Compound, System, Theory, Remark, Result
phosphorus-substituted Al0.67Sc0.33N in the wurtzite structure at an anion-site concentration of 4.17%, "zero stress, one Al32Sc16P2N46 special quasirandom structure (SQS), single-domain", DFT-LDA, not checked against measurements, "stress-form piezoelectric constant (e33) 2.35 C/m2; stress-form piezoelectric constant (e31) -0.69 C/m2; stress-form piezoelectric constant (e15) -0.27 C/m2; piezoelectric stress constant e31,f of a clamped thin film -2.06 C/m2"
polar orthorhombic (Pca21) Hf0.5Zr0.5O2 with Ga on 6.25% of the cation sites and F on 3.12% of the anion sites, "stress-free, one quasi-random Hf15Zr15Ga2O62F2 cell, single domain, axis 1 the long one and 3 along the polarization as counted from fluorite", r2SCAN+rVV10, not checked against measurements, stress-form piezoelectric constant (e33) -1.58 C/m2; stress-form piezoelectric constant (e31) -2.11 C/m2; stress-form piezoelectric constant (e32) -1.71 C/m2; stress-form piezoelectric constant (e15) -0.45 C/m2; stress-form piezoelectric constant (e24) 0.72 C/m2
"Zn and Zr co-doped wurtzite AlN (8.33% and 8.33% of cation sites, respectively)", "(0001) film, -3% biaxial strain, one Al40Zn4Zr4N48 SQS, single-domain", r2SCAN+rVV10, not checked against measurements, "stress-form piezoelectric constant (e33) 1.23 C/m2; stress-form piezoelectric constant (e31) -0.84 C/m2; stress-form piezoelectric constant (e15) -0.59 C/m2; piezoelectric stress constant e31,f of a clamped thin film -1.22 C/m2"
polar orthorhombic (Pca21) Hf0.5Zr0.5O2 with Co on 9.38% of the cation sites and compensating vacancies on 4.69% of the O sites, "stress-free, one quasi-random Zr15Hf14Co3O61 cell, single domain, axis 1 the long one and 3 along the polarization as counted from fluorite", r²SCAN, not checked against measurements, stress-form piezoelectric constant (e33) -0.84 C/m2; stress-form piezoelectric constant (e31) -0.23 C/m2; stress-form piezoelectric constant (e32) -1.05 C/m2; stress-form piezoelectric constant (e15) 0.18 C/m2; stress-form piezoelectric constant (e24) 0.89 C/m2